DFT results

DFT (r2SCAN) run on Ta6Zn7 (R-3m), (10-11) face, 8.5 Å film finished: surface energy per unit area = 2.6 J/m2
PET-MAD-S 1.6 (machine-learned potential) run on Fr2Na3I5 (C2/m), (010) surface, 9.9 Å film finished: surface energy per unit area = 0.2 J/m2
hybrid DFT (HSE06) run on CaPtGa2 (Cmcm), (010) surface, 5.0 Å film (remark: doubtful: it includes the strain energy of another functional's geometry) finished: surface energy per unit area = 1.0 J/m2
DFT (r2SCAN) run on CaPtPdGa2 (P4/nmm), (100) face, 8.2 Å film finished: surface energy per unit area = 1.1 J/m2
hybrid DFT (HSE06) run on CdSnO3 (P21/m), (010) surface, 11.4 Å film finished: surface energy per unit area = 1.1 J/m2
PET-OMat-S (machine-learned potential) run on Ni3Cu (Imm2), (100) face, 7.4 Å film finished: surface energy per unit area = 2.3 J/m2
hybrid DFT (HSE06) run on NbNiGe (Pnma), (100) face, 6.2 Å film (remark: doubtful: it includes the strain energy of another functional's geometry) finished: surface energy per unit area = 2.9 J/m2
r2SCAN+D3(BJ)-ATM run on LiBiF4 (I41/a), (001) face, 11.2 Å film finished: surface energy per unit area = 0.7 J/m2
DFT (r2SCAN) run on BaAu2GaSi (P4/nmm), (100) face, 6.8 Å film finished: surface energy per unit area = 0.8 J/m2
DFT-PBEsol run on Nb3IrPt2 (P4/mmm), (101) face, 5.5 Å film finished: surface energy per unit area = 2.8 J/m2
EAM (force field) run on FePt4Pd (P4/mmm), (110) face, 7.7 Å film finished: surface energy per unit area = 2.3 J/m2
HISS run on hexagonal TaB2, (10-11) face, 8.3 Å film (remark: doubtful: it includes the strain energy of another functional's geometry) finished: surface energy per unit area = 1.7 J/m2
DFT-PBEsol run on LaScO3 (P-6m2), (11-20) face, 14.8 Å film finished: surface energy per unit area = 1.7 J/m2
PBEsol+SOC run on Co3Cu (P4/mmm), (110) face, 3.5 Å film finished: surface energy per unit area = 2.5 J/m2
HSE12 run on KGdTe2 (R-3m), (10-10) face, 7.7 Å film (remark: doubtful: it includes the strain energy of another functional's geometry) finished: surface energy per unit area = 0.6 J/m2
PET-OMat-S (machine-learned potential) run on MgZn4Se5 (I-4), (100) face, 9.0 Å film finished: surface energy per unit area = 0.6 J/m2
hybrid DFT (HSE06) run on SrPd4Si2 (P42/mnm), (001) face, 9.4 Å film (remark: doubtful: it includes the strain energy of another functional's geometry) finished: surface energy per unit area = 1.4 J/m2
DFT-PBEsol run on LaScPt2Ge2 (P-3m1), (10-10) face, 7.6 Å film finished: surface energy per unit area = 1.8 J/m2
DFT (LDA) run on wurtsalt ZnZrN2 (P3m1), (11-20) surface, 4.9 Å film (remark: doubtful: it includes the strain energy of another functional's geometry) finished: surface energy per unit area = 1.8 J/m2
MACE-MPA-0 (machine-learned potential) run on BaPdP (I41md), (100) face, 6.6 Å film finished: surface energy per unit area = 0.8 J/m2
hybrid DFT (HSE06) run on MgZn2Al2 (I4/mmm), (100) surface, 5.8 Å film (remark: doubtful: it includes the strain energy of another functional's geometry) finished: surface energy per unit area = 1.1 J/m2
hybrid DFT (HSE06) run on Ta8Pd (I4/mmm), (100) face, 9.6 Å film (remark: doubtful: it includes the strain energy of another functional's geometry) finished: surface energy per unit area = 3.3 J/m2
PET-MAD-S 1.6 (machine-learned potential) run on V8Mo3 (C2/m), (110) face, 7.9 Å film finished: surface energy per unit area = 3.2 J/m2
hybrid DFT (HSE06) run on SnGe3Se3Te (R3m), (11-20) face, 6.1 Å film finished: surface energy per unit area = 0.3 J/m2
r2SCAN+SOC run on Ti3MoN2 (C2/m), (110) face, 11.3 Å film finished: surface energy per unit area = 2.6 J/m2
hybrid DFT (HSE06) run on TaV4Ga3 (Immm), (100) face, 8.5 Å film (remark: doubtful: it includes the strain energy of another functional's geometry) finished: surface energy per unit area = 2.2 J/m2
PET-OMAD-S (machine-learned potential) run on LiAgC2 (P-6m2), (11-20) face, 5.6 Å film finished: surface energy per unit area = 0.3 J/m2
hybrid DFT (HSE06) run on LaPdAuAg (R3m), (11-20) surface, 11.5 Å film (remark: doubtful: it includes the strain energy of another functional's geometry) finished: surface energy per unit area = 0.9 J/m2
WC run on Co2GaGe2 (P-3m1), (0001) face, 9.4 Å film (remark: doubtful: it includes the strain energy of another functional's geometry) finished: surface energy per unit area = 1.3 J/m2
r2SCAN+SOC run on Ta2Nb4CN5 (C2/m), (100) face, 5.6 Å film finished: surface energy per unit area = 2.6 J/m2
BEEF-vdW run on Pd6Zn2B (Fm-3m), (111) face, 4.6 Å film (remark: doubtful: it includes the strain energy of another functional's geometry) finished: surface energy per unit area = 1.2 J/m2
DFT (LDA) run on ZrPbO4 (I41md), (110) surface, 9.8 Å film (remark: doubtful: it includes the strain energy of another functional's geometry) finished: surface energy per unit area = 1.3 J/m2